Within r²SCAN+rVV10, the band of the O-H stretch of OH bonded to Hf and Si (one mode per cell) at the reacting site before the step Hf-O-H* + Hf(NMe2)4 → Hf-O-Hf(NMe2)3* + HNMe2 (earlier: HfCl4 binds at O-H and loses Cl as HCl, then H2O replaces the grafted group's Cl with OH, releasing HCl (three times)) on α-cristobalite SiO2(101) with 4.9 single silanols per nm² (1.6 nm² cell) (remark: not checked against measurements) is found to have an IR intensity per cell with the field normal to the surface of 15 km/mol.